LDA on rescaled PBEsol geometries gives the (597) surface of NiSi2 (ideal C1-type stepped surface miscut from (111), terraces capped by an intact Si-Ni-Si sandwich, lowest-energy PBEsol step termination at mid-point chemical potentials, minimum coordination 5 on Si, no excess or deficit of either element) (remark: not checked against measurements) a work function of 4.9 eV. DD-r²SCAN gives zirconium-site manganese in monoclinic ZrO2 [P2_1/c] (M_tot = 4 μ_B at q = +1, M_tot = 3 μ_B at q = 0) (remark: the spin is unsure; the host also self-traps holes; such values missed their lab check) a vertical photoionization energy (hole release from charge +1) of 2.30 eV. r2SCAN predicts that cubic ZnS (F-43m) doped with Cl on 1.56% of the S sites (4.0×10²⁰ cm⁻³) (host at its undoped r2SCAN lattice constants, with an ordered array of neutral impurities) (remark: the same calculation in HSE06 missed its lab check) has a change from spin-orbit coupling in the optical effective mass (undoped host with as many electrons in rigid bands) of 0.0 %. PBEsol on HSE06 geometries gives Mg on Si's site next to interstitial K in α-quartz SiO2 [P3221] (charge 0, spin 1/2, about C1 symmetry, nucleus: O with 1 Si at 1.63 Å and 1 Mg at 1.88 Å, with the most spin) (remark: HSE06, which gave the structure, may spread the hole too far) an isotropic ¹⁷O hyperfine coupling a of -28.0 MHz, an axial ¹⁷O hyperfine coupling b (A∥ = a + 2b) of -76.4 MHz, a quadrupole coupling eQVzz/h of ¹⁷O of -7.05 MHz and a net spin on the atom (in its Voronoi cell) of 0.496 electrons.